DFT results

orthorhombic SbP$_{3}$S$_{6}$ [#26] / rev-vdW-DF2 / formation energy per atom -0.2 eV per atom
tetragonal Pd$_{5}$BiSe$_{2}$ [#139], atomically thin sheet, 2 monolayers / r²SCAN+D3(BJ) / vacuum work function 4.8 eV
InGaAl2N4 [I-42m], neutral In-on-Al antisite, 40-atom cell, from the pure elements / DFT-HSE06 / formation energy 3.3 eV
tetragonal Ti$_{5}$Ru$_{4}$Al [#123], (110) slab, film 4.3 angstroms in thickness / HSEsol / near-Fermi-level density of states (DOS, window half-width ≈ 0.2 eV) 0.498 states/eV per atom
Ru3RhAl4 [P4/mmm], Zn substituting for Al (next to 4 Rh and 4 Ru), 1 in 16 / AM05 / near-Fermi-level density of states (DOS, window half-width ≈ 0.4 eV) 0.621 states/eV per atom
monoclinic Pt$_{2}$NiCuAl$_{6}$ [#8], Au$_{\mathrm{Pt}}$ (next to 8 Al, 2 Cu and 1 Pt), 1/6 substitution / DFT-r2SCAN / substitutional energy 1.9 eV
K2MgH3F [Immm], (100) surface, 9.9 Å film / SOGGA / ionization potential (IP) 4.0 eV
orthorhombic Ti$_{5}$Mo$_{3}$N$_{4}$ [#25], V$_{\mathrm{Ti}}^{0}$ (site 2 of 5), 24 atoms/cell / DFT-r2SCAN / average outward breathing displacement of the defect's nearest neighbours -0.009 Å / largest displacement of a host atom 0.124 Å